Simulation summary

Formula, Space group, System, Theory, Result, experiment
orthorhombic tribasic sodium phosphate, "Pnma, No. 62", -, DFT-r2SCAN, heat of formation -2.35 eV atom⁻¹, Na3PO4 (P-421c): formation enthalpy = -1917.4 kJ/mol (298 K)
monoclinic Br₂Cl₂GaI, "P2/c, No. 13", -, rev-vdW-DF2, crystal density 3.51 g/cm^3; formation energy with respect to competing phases 64 meV atom⁻¹, -
triclinic O₁₉Si₁₀, "P1, No. 1", -, DFT-r2SCAN, heat of formation -2.93 eV atom⁻¹, -
Li4Cu3Ti2O9, C2/m, -, DFT-r2SCAN, heat of formation -2.10 eV atom⁻¹, -
rhombohedral BZr₂, "R3̄m, No. 166", -, DFT-r2SCAN, magnetization M 0.00 μB/atom, -
tetragonal H₄K₄PdTe, "I4/mmm, No. 139", -, r²SCAN with spin-orbit coupling, r²SCAN band gap including spin–orbit coupling 1.69 eV, -
hexagonal Ge₃ThTi, "P6₃/mmc, No. 194", -, DFT-r2SCAN, magnetization M 0.00 μB/atom, -
hexagonal dihafnium sulfide, "P6₃/mmc, No. 194", -, "phonons alone in PBEsol, at 300 K", electron mean free path at 300 K 5.5 nm, -
tetragonal In₂SSe₂, "I4₁md, No. 109", -, DFT-r2SCAN, average volume per atom 34.0 Å³ per atom, -
hexagonal Hg₃Na, "P6₃/mmc, No. 194", -, DFT-PBEsol, heat of formation -0.21 eV atom⁻¹, -
tetragonal Ge₂Ni₂Tb, "I4/mmm, No. 139", -, DFT-r2SCAN, heat of formation -0.73 eV atom⁻¹, -
orthorhombic Ge₃HfNi₂Sc₂, "Cmcm, No. 63", -, DFT-r2SCAN, magnetization M 0.00 μB/atom, -
hexagonal AsCaH₂Ni, "P6̄m2, No. 187", -, "phonons alone in r²SCAN, at 300 K", electronic mean free path ℓ at T = 300 K calculated with r²SCAN 9.5 nm, -
orthorhombic AlLa₃S₆, "Pnn2, No. 34", -, DFT-r2SCAN, ε_inf 6.65; lowest zone-centre optical mode frequency 45 cm^-1; highest Γ-point phonon frequency including LO–TO splitting 473 cm^-1; average frequency of the IR-active modes 138 cm^-1, -
fluorite-type lanthanum dihydride, -, -, DFT-r2SCAN, magnetization M 0.00 μB/atom, -
monoclinic BaS₃Sb, "P2₁/c, No. 14", -, DFT-HSE06, theoretical band-gap energy 2.78 eV, -
trigonal ordered Rb₀.₅Li₀.₅Cl, "P3₁21, No. 152", -, DFT-r2SCAN, "maximum electromechanical coupling coefficient k_t² 5.2 %; maximum longitudinal piezoelectric coefficient d33 24.3 pC/N; maximum longitudinal piezoelectric stress coefficient 0.25 C/m²; largest transverse piezoelectric stress coefficient e31,f of a film clamped in plane 0.40 C/m²; maximum longitudinal piezoelectric voltage coefficient 425.0 mV m/N; maximum piezoelectric energy-harvesting FOM (e31,f)²/(ε_0ε_r) 3.3 GPa", -
tetragonal CuGaGePt₄, "P4/mmm, No. 123", -, DFT-PBEsol, logarithmic average phonon frequency ω_log 10.9 meV; twice the first moment of the Eliashberg function α²F(ω) 39 meV², -
Ni2TiAl, Fm-3m, -, DFT-r2SCAN, magnetization M 0.00 μB/atom, -
cubic CdLi₂Tl, "Fm3̄m, No. 225", -, DFT-r2SCAN, heat of formation -0.26 eV atom⁻¹, -
Mg5Rh6As6, Im-3m, -, "PBEsol, quasi-harmonic to first order", direction-averaged linear CTE at 300 K from PBEsol 11.0 ppm/K; DFT-PBEsol average linear TEC in the range 300–1000 K 11.7 ppm/K; average Grüneisen parameter at 300 K (PBEsol) 1.61; thermal pressure coefficient αK_T at 300 K (PBEsol) 3.90 MPa/K, -
monoclinic Ag₃Cs₂I₇, "Pm, No. 6", -, r²SCAN+rVV10, average volume per atom 40.4 Å³ per atom, -
tetragonal As₂Au₂Ba, "I4/mmm, No. 139", -, DFT-r2SCAN, average volume per atom 23.5 Å³ per atom, -
tetragonal ordered PtSe₀.₅S₀.₅, "P4̄m2, No. 115", "temperature: 300, doping: 20", scattering in proportion to the density of states in r²SCAN with spin-orbit coupling, "thermopower at 300 K for electron doping of 10²⁰ cm⁻³ in the DOS scattering model -90 μV/K; p-type Seebeck coefficient S (10²⁰ cm⁻³, 300 K, DOS-proportional scattering) 64 μV/K", -